Q: What does r2SCAN give for CaF2 [Fm-3m] (fluorite-type structure, in tension along [100], other stresses relaxed) (remark: not checked against measurements; approximate; only a few wavevectors were tested)?
A: The ideal strength (true stress, limited by phonon instability) is 14.1 GPa and the engineering strain at which the crystal first becomes unstable in tension is 10.3 %.

Q: What does r2SCAN give for Al [No. 225] ((110)[001] shear loading, all other σij = 0) (remark: not checked against measurements; approximate; only a few wavevectors were tested)?
A: The ideal strength (true stress, limited by phonon instability) is 8.59 GPa and the γ_eng at first instability is 20.3 %.

Task: estimate the r2SCAN result for AlNi [No. 221] (under uniaxial compression along [111], all other stress components relaxed) (remark: not checked against measurements; approximate; only a few wavevectors were tested).
Answer: ideal strength (true stress, limited by phonon instability) 64.7 GPa and compressive ε_eng at instability onset 11.6 %

Task: estimate the r2SCAN result for Au [No. 225] ((111)[-1-12] shear loading, all other σij = 0) (remark: not checked against measurements; approximate; only a few wavevectors were tested).
Answer: ideal strength (true stress, limited by elastic instability) 1.34 GPa and γ_eng at first instability 8.7 %

Task: estimate the r2SCAN result for Si2W [No. 139] (C11b crystal stretched along [001] under a constant background P = −2 GPa, stress and strain given as increments from the hydrostatic state, all other stress increments relaxed to zero) (remark: not checked against measurements; approximate; only a few wavevectors were tested).
Answer: ideal strength (true stress, limited by phonon instability) 31.9 GPa and engineering strain at which the crystal first becomes unstable in tension 9.4 %

Q: What does r2SCAN give for Ru [No. 194] ([0001] tensile deformation with full transverse and shear relaxation) (remark: not checked against measurements; approximate; only a few wavevectors were tested)?
A: The ideal strength (true stress, limited by phonon instability) is 34.7 GPa and the engineering strain at which the crystal first becomes unstable in tension is 7.2 %.

Q: What does r2SCAN give for Ir [No. 225] (uniaxial strain ⊥ (111), zero transverse strain) (remark: not checked against measurements; approximate; only a few wavevectors were tested)?
A: The ideal strength (true stress, limited by phonon instability) is 41.1 GPa and the engineering strain at which the crystal first becomes unstable in tension is 8.1 %.

Task: estimate the r2SCAN result for Rh [No. 225] (uniaxial strain ⊥ (111), zero transverse strain) (remark: not checked against measurements; run without spin, though a magnetic state lies lower at the highest stress; approximate; only a few wavevectors were tested).
Answer: ideal strength (true stress, limited by phonon instability) 33.4 GPa and engineering strain at which the crystal first becomes unstable in tension 9.7 %

Q: What does r2SCAN give for NTi [No. 225] ([210] tensile deformation with full transverse and shear relaxation) (remark: not checked against measurements; approximate; only a few wavevectors were tested)?
A: The ideal strength (true stress, limited by phonon instability) is 34.1 GPa and the engineering strain at which the crystal first becomes unstable in tension is 10.7 %.